We ran rev-vdW-DF2//r2SCAN+rVV10 on the reaction Hf(NMe2)4 → C8H23HfN4* + H* (by C-H scission; Hf(NMe2)4 = tetrakis(dimethylamido)hafnium) at a full inhibitor layer of acetic acid (bound by AcOH → C2H3O2* + ½ H2; 7.6 per nm²) on bare Ru(0001) (1.57 nm² cell) (remark: not checked against measurements; a higher saddle may lie on the way; the inhibitors move aside, over an unknown barrier) and found that its transition-state energy referenced to the reactants at infinite separation is 2.51 eV, its reaction barrier from the adsorbed state is 3.00 eV and its ΔETS, inhibited minus uninhibited surface, each at its best site is 5.35 eV. When the reaction Hf(NMe2)4 → HfC8H24N4(H)* (in which the surface's O-H bond parts, with what it took from the surface in brackets; Hf(NMe2)4 = tetrakis(dimethylamido)hafnium) at a full inhibitor layer of trimethoxy(phenyl)silane (bound by SiPh(OMe)3 + H* → SiC8H11O2* + CH4O; 2.5 per nm²), less one molecule per cell, on amorphous HfO2 with 6.7×10¹⁴ OH/cm² (1.19 nm² supercell) is calculated with ωB97M-V//r2SCAN+rVV10 (remark: not checked against measurements; one patch of a glass that a learned potential made; the reference layer relaxed to a lower form), the transition-state energy referenced to the reactants at infinite separation is -0.56 eV, the reaction barrier from the adsorbed state is 0.55 eV and the ΔETS, inhibited minus uninhibited surface, each at its best site is 2.09 eV. We ran rev-vdW-DF2//r2SCAN+rVV10 on the reaction [C5H7O2]* + Mo(NMe2)4 → NMe2* + [C5H7O2]Mo(NMe2)3 (Mo(NMe2)4 = tetrakis(dimethylamido)molybdenum) at a full inhibitor layer of acetylacetone (enol) (bound by Hacac + NH2* → C5H7O2* + NH3; 3.4 per nm²) on amorphous Si3N4, surface groups: 4.3 NH2/nm² + 4.3 NH/nm² (1.16 nm² supercell) (remark: not checked against measurements; from a constrained structure, not a true saddle; its edge-sharing tetrahedra may be unusually reactive; one patch of a glass that a learned potential made; the slab has a lower form) and found that its transition-state energy referenced to the reactants at infinite separation is 4.61 eV and its reaction barrier from the adsorbed state is 5.49 eV. When the reaction O-H* + HfCp2Me2 → O-Hf(C5H5)2Me* + CH4 (HfCp2Me2 = bis(cyclopentadienyl)dimethylhafnium) on amorphous Al2O3 with 7.2×10¹⁴ OH/cm² (1.11 nm² supercell) is calculated with optB88-vdW//r2SCAN+rVV10 (remark: r2SCAN+rVV10 missed its lab check on barriers; one patch of a glass that a learned potential made; the slab has a lower form), the transition-state energy referenced to the reactants at infinite separation is -0.86 eV. We ran ωB97M-V//r2SCAN+rVV10 on the reaction [C2H3O2]* + Ti(NMe2)4 → NMe2* + [C2H3O2]Ti(NMe2)3 (Ti(NMe2)4 = tetrakis(dimethylamido)titanium) at a full inhibitor layer of acetic acid (bound by AcOH + OH* → C2H3O2* + H2O; 3.4 per nm²), less one molecule per cell, on amorphous SiO2 with 4.1×10¹⁴ OH/cm² (1.45 nm² supercell) (remark: not checked against measurements; an unconfirmed saddle; one patch of a glass that a learned potential made; the slab has a lower form) and found that its transition-state energy referenced to the reactants at infinite separation is -0.21 eV and its reaction barrier from the adsorbed state is 0.67 eV. We ran r2SCAN+rVV10 on the reaction [C2H3O2]* + Hf(OtBu)4 → OtBu* + [C2H3O2]Hf(OtBu)3* (Hf(OtBu)4 = tetrakis(tert-butoxo)hafnium) at a full inhibitor layer of acetic acid (bound by AcOH → C2H3O2* + ½ H2; 7.4 per nm²) on bare W(110) surface (1.48 nm² supercell) (remark: not checked against measurements; a surface atom is drawn up, over an unknown barrier; from a constrained structure, not a true saddle) and found that its transition-state energy referenced to the reactants at infinite separation is 7.71 eV and its reaction barrier from the adsorbed state is 8.46 eV. When the reaction [C5H7O2]* + Ru(dmbd)(CO)3 → [C5H7O2]Ru(dmbd)(CO)2* + CO (Ru(dmbd)(CO)3 = tricarbonyl(2,3-dimethylbutadiene)ruthenium) at a full inhibitor layer of acetylacetone (enol) (bound by Hacac → C5H7O2* + ½ H2; 3.4 per nm²), less one molecule per cell, on clean (100) surface of TiN (1.78 nm² supercell) is calculated with rev-vdW-DF2//r2SCAN+rVV10 (remark: not checked against measurements; from a constrained structure, not a true saddle), the transition-state energy referenced to the reactants at infinite separation is 2.66 eV. We ran r2SCAN+rVV10 on the reaction Si-N + H2O → Si-OH + H-N of one molecule with one Si-N bond in hydrogenated amorphous silicon carbonitride (a-SiCN:H, 39 at.% H, Si36N22C28H54 cell) (3-bond average, typical sites) (remark: barely checked against measurements; the glass is a bond-switching model; probably about 0.2 eV too low, to judge by coupled cluster on molecules; at some sites the attacked bond doesn't fully break) and found that its energy of the transition state with respect to the separated reactants (free molecule and glass) is 1.57 eV and its activation energy relative to the molecule's lowest-energy state next to the bond is 1.96 eV. We ran r2SCAN+rVV10 on the reaction O-H* + Ru(tmm)(CO)3 → O-Ru(CO)3(tmm·H)* (Ru(tmm)(CO)3 = tricarbonyl(trimethylenemethane)ruthenium) at a full inhibitor layer of (dimethylamino)trimethylsilane (bound by SiMe3(NMe2) + H* → SiC3H9* + C2H7N; 2.8 per nm²), less one molecule per cell, on Cu2O(100) with 5.6 bridging OH per nm² (a model of copper's native oxide) (1.43 nm² cell) (remark: not checked against measurements) and found that its transition-state energy referenced to the reactants at infinite separation is 0.45 eV, its reaction barrier from the adsorbed state is 1.22 eV, its ΔETS, inhibited minus uninhibited surface, each at its best site is 0.26 eV and its energy of the adsorbed products relative to the separated reactants is -0.03 eV. We ran rev-vdW-DF2//r2SCAN+rVV10 on the reaction MoCl5 → MoCl4* + Cl* at a full inhibitor layer of pivalic acid (bound by tBuCOOH → C5H9O* + O* + ½ H2; 2.6 per nm²) on bare Mo(110) (1.54 nm² cell) (remark: not checked against measurements; the inhibitors move aside, over an unknown barrier; the top may be a constrained point on the way into the layer) and found that its transition-state energy referenced to the reactants at infinite separation is -0.55 eV. When the reaction [C6H6N]* + MoCl5 → Cl* + [C6H6N]MoCl4* at a full inhibitor layer of aniline (bound by aniline + OH* → C6H6N* + H2O; 2.3 per nm²) on m-ZrO2(-111) hydroxylated with 4.5 bridging OH nm⁻² (1.33 nm² supercell) is calculated with r2SCAN+rVV10 (remark: not checked against measurements; from a constrained structure, not a true saddle), the transition-state energy referenced to the reactants at infinite separation is -1.53 eV and the reaction barrier from the adsorbed state is 0.61 eV. When the reaction Ru(EtCp)2 → C14H17Ru* + H* (by C-H scission; Ru(EtCp)2 = bis(ethylcyclopentadienyl)ruthenium) at a full inhibitor layer of methanesulfonic acid (bound by MeSO3H → CH3SO3* + ½ H2; 5.4 per nm²), less one molecule per cell, on bare Cu(111) surface (1.48 nm² supercell) is calculated with optB88-vdW//r2SCAN+rVV10 (remark: not checked against measurements; the inhibitors move aside, over an unknown barrier; the reference layer relaxed to a lower form), the transition-state energy referenced to the reactants at infinite separation is 0.94 eV, the reaction barrier from the adsorbed state is 1.95 eV, the ΔETS, inhibited minus uninhibited surface, each at its best site is 0.76 eV and the energy of the adsorbed products relative to the separated reactants is 0.43 eV. We ran rev-vdW-DF2//r2SCAN+rVV10 on the reaction O-H* + Hf(MeCp)2Me(OMe) → O-Hf(MeCp)2(OMe)* + CH4 (Hf(MeCp)2Me(OMe) = methoxo(methyl)bis(methylcyclopentadienyl)hafnium) on amorphous MoO3, OH coverage 4.1 nm⁻² (native MoOx model) (1.46 nm² supercell) (remark: r2SCAN+rVV10 missed its lab check on barriers; from a constrained structure, not a true saddle; one patch of a glass that a learned potential made) and found that its transition-state energy referenced to the reactants at infinite separation is -0.22 eV. We ran ωB97M-V//r2SCAN+rVV10 on the reaction O-H* + Ru(tmm)(CO)3 → O-Ru(CO)3(tmm·H)* (Ru(tmm)(CO)3 = tricarbonyl(trimethylenemethane)ruthenium) at a full inhibitor layer of acetylacetone (enol) (bound by Hacac + OH* → C5H7O2* + H2O; 2.0 per nm²) on amorphous TiO2 with 4.1×10¹⁴ OH/cm² (1.46 nm² supercell) (remark: not checked against measurements; from a constrained structure, not a true saddle; one patch of a glass that a learned potential made) and found that its transition-state energy referenced to the reactants at infinite separation is 0.74 eV and its reaction barrier from the adsorbed state is 1.62 eV. We ran PBE0-D3(BJ) on r2SCAN+rVV10 geometries on the reaction Si-N + H2 → Si-H + H-N of one molecule with one Si-N bond in amorphous SiBCN with 8 at.% H (Si28B24N54C8H10 model) (one typical site with d(Si–N) = 1.77 Å, CN(attacked Si) = 4 N, CN(leaving N) = 1 B + 2 Si, angles at N = 110° and 130° to this bond) (remark: barely checked against measurements; the glass is a bond-switching model; this glass's gap and easiest reactions may be those of defects; probably about 0.2 eV too low, to judge by coupled cluster on molecules; the highest of 2 saddles; the attacked bond doesn't fully break) and found that its energy of the transition state with respect to the separated reactants (free molecule and glass) is 2.51 eV and its activation energy relative to the molecule's lowest-energy state next to the bond is 2.71 eV. When the reaction B-O + HCl → B-Cl + H-O of one molecule with one B-O bond in borophosphosilicate glass with three B and two P to 14 Si (modelled as Si28B6P4O75) (at one 1.35 Å bond picked for a low product, with the attacked B bonded to 3 O, and the leaving O to 1 B and 1 Si at an angle of 134° to the bond) is calculated with r2SCAN on r2SCAN+rVV10 geometries (remark: barely checked against measurements; the glass is a bond-switching model; probably about 0.2 eV too low, to judge by coupled cluster on molecules; the attacked bond doesn't fully break), the energy of the transition state with respect to the separated reactants (free molecule and glass) is 1.06 eV and the activation energy relative to the molecule's lowest-energy state next to the bond is 0.82 eV.